Calculated properties

We ran AM05 on MoZrW2C4 [P2/m] and found that its N(E) within ~0.2 eV of EF is 0.463 states/eV per atom.

We ran SCAN+rVV10 on WMo2CrC4 [Amm2] and found that its N(E) within ~0.4 eV of EF is 0.245 states/eV per atom.

When Rb2InBiCl6 [R3] (at the lattice parameters of K2InBiCl6) is calculated with mBJ, the reciprocal of the direction-averaged inverse hole effective mass is 0.379 m₀.

When Mn3PbGe2 [P6/mmm] is calculated with HSE03, the N(E) within ~0.2 eV of EF is 0.536 states/eV per atom, the electron spin polarization in an energy window around EF is -15.26 % and the largest atomic spin magnetic moment is 3.325 μB.

We ran HSE06 hybrid DFT on Mg2La2Sb2C [I4/mmm] and found that its theoretical bandgap is 0.0 eV.

We ran r²SCAN+D3(BJ) on monoclinic AlNbO4 (remark: doubtful) and found that its reciprocal of the direction-averaged inverse hole effective mass is 2.916 m₀.

We ran r2SCAN meta-GGA on Ti6Fe5Al [Immm] (at a pressure of 8 GPa) and found that its longest center-to-vertex distance in the Fe coordination polyhedron is 2.953 angstrom and its change in cell volume is -3.861 %.

We ran r2SCAN meta-GGA on Y6Cu2ZnAg3 [I4mm] and found that its mean atomic volume is 23 Å^3/atom.

We ran mBEEF on Pb2CaB6O12 [R-3] and found that its strong-absorption onset (α = 10 μm⁻¹) is 5.387 eV, its reflectivity at 589 nm is 8.183 %, its refractive index n (λ = 589 nm) is 1.801, its k (589 nm) is 0.000, its refractive index n (λ = 193 nm) is 2.246 and its k (193 nm) is 0.771.

When MgAu2Ga [Fm-3m] is calculated with PET-OMat-S (machine-learned potential), the K0 is 81 GPa.

We ran OFR2 on Mn2Ni2Au [P4/mbm] (at the lattice parameters of Ti2Ni2Au) and found that its N(E) within ~0.2 eV of EF is 0.634 states/eV per atom, its electron spin polarization in an energy window around EF is -20.75 % and its largest atomic spin magnetic moment is 3.689 μB.

We ran r2SCAN meta-GGA on NiAgCu5 [R3m] (+2% (0001) biaxial strain) and found that its cell parameter a is 2.651 angstrom, its c-axis length is 43.15 angstrom, its density is 9.190 g/cm3, its average nearest-neighbor distance is 2.516 angstrom, its shortest bond length from Ni to its first coordination sphere is 2.465 angstrom and its longest center-to-vertex distance in the Ni coordination polyhedron is 2.698 angstrom.